DFT results

Pm-3m KMgF3(100) on Fm-3m LiF(100)
functional: r²SCAN+rVV10
work of separation: 1.14 J/m²
shortest distance across: 2.01 Å
interface dipole: 0.0217 eV

Ti4GaC3 MAX phase
functional: r²SCAN
work of adhesion to Ru(0001) by r2SCAN: 4.89 J/m²
wetting ratio with Ru(0001) by r2SCAN: 0.869

rhombohedral KLaO2 (0001)/cubic K2O (111) heterojunction
functional: r²SCAN+rVV10 with HSE06 band edges
valence offset (film less substrate): -1.13 eV
conduction offset (film less substrate): 0.788 eV

Fm-3m Al(110) on P63/m Si3N4(10-10), fit 3
functional: r²SCAN+rVV10
remark: this method failed a lab check: work of separation
work of separation: 2.43 J/m²

Fm-3m Yb(110) on Pnma GdScO3(100)
functional: r²SCAN+rVV10
shortest distance across: 2.15 Å
interface dipole: 0.144 eV

NiAl(110) on Al2O3(0001) (corundum structure)
functional: r²SCAN+rVV10
remark: this method failed a lab check: a work of adhesion's change between two substrates
work of separation: 1.44 J/m²
work of adhesion (at most twice the metal's surface energy): 1.44 J/m²
contact angle: 106 degrees

hexagonal MgB2 (0001)/antifluorite Na2O (111)
functional: r²SCAN+rVV10
shortest distance across: 2.64 Å
interface dipole: 2.91 eV

Pm-3m RuAl(110) on P63/mcm Ti5Si3(10-10)
functional: r²SCAN+rVV10
work of separation: 4.99 J/m²
shortest distance across: 2.30 Å
contact potential: 0.185 eV

RuAl (110)/fluorite-structured BaF2 (111) stack
functional: r²SCAN+rVV10
spacing: 1.97 Å

anti-Ruddlesden-Popper Ca4P2O (001)/cubic Ge (100) heterojunction
functional: r²SCAN+rVV10 with HSE06 band edges
valence offset (film less substrate): -1.37 eV
conduction offset (film less substrate): -0.00224 eV

2D heterostructure Cu2WS4/HfNI
functional: r²SCAN+rVV10
binding energy: 13.3 meV/Å²
spacing: 3.51 Å
interface dipole: 0.0631 eV

hexagonal Ti2AlC (0001)/cubic C (100), coincidence cell 2
functional: r²SCAN+rVV10
shortest distance across: 2.20 Å
interface dipole: -0.398 eV